Calculated properties

| Crystal | Space group | System | Theory | Remark | Result |
|---|---|---|---|---|---|
| Sc4Si3 | I-43d, No. 220 | neutral point defect B_i, cell size N_atoms = 28 | r2SCAN | - | largest displacement magnitude among host-lattice atoms 0.352 Å |
| Cu8Cr(110) slab | I4/mmm, No. 139 | 10.8 Å thick | r2SCAN+rVV10 | - | magnetic moment per atom 0.5 μ_B/atom |
| Cr2ZnTe4 | Fd-3m, No. 227 | neutral point defect V_Zn, 28-atom cell, chemical potentials of the pure elements | PBEsol | - | formation enthalpy 0.7 eV |
| Ti2N2S | Cmc21, No. 36 | - | HSE06 | - | E_form -1.4 eV/atom |
| CuO | P42/mmc, No. 131 | point defect Pd_Cu, x_Pd = 12.5% | BEEF-vdW | - | density of electronic states g(E) within roughly 0.4 eV on either side of the Fermi level 0.559 states/eV per atom |
| In2Cs2As2S | - | (110)-oriented film, about 12 Å thick, orientation given in the ordered crystal's axes, with rubidium in place of the outermost cesium | HSE06 | - | computed bandgap energy 1.7 eV |
| In3La9O2 | P-3m1, No. 164 | neutral point defect In_i, cell size N_atoms = 28 | HSE06 | - | density of electronic states g(E) within roughly 0.4 eV on either side of the Fermi level 0.661 states/eV per atom |
| ZrZn2F8(001) slab | C2/m, No. 12 | 8.5 Å thick | r2SCAN | - | electron affinity 3.0 eV |
| Co2BaN2(101) slab | I4/mcm, No. 140 | 5.0 Å thick | vdW-DF2 | doubtful: it includes the strain energy of another functional's geometry | E_surf 0.8 J/m2 |
| GaZn2Ir4Mg | P4/mmm, No. 123 | neutral point defect Ga_Zn (site 2 of 2), 32-atom cell, chemical potentials of the pure elements | r2SCAN | - | formation enthalpy -1.0 eV |
| WCo2Ni | - | (100) film, about 9 Å thick ({110} on the underlying tetragonal axes), with Pt for the outermost Co | PBEsol | - | density of electronic states g(E) within roughly 0.2 eV on either side of the Fermi level 1.129 states/eV per atom |
| ZrTi4Mn | C2/m | (110) surface, 7.8 Å film | PBEsol | doubtful: the cells may differ in a second way, such as a distortion that only some of them made, so their differences needn't come from the stated change | density of electronic states g(E) within roughly 0.2 eV on either side of the Fermi level 1.442 states/eV per atom |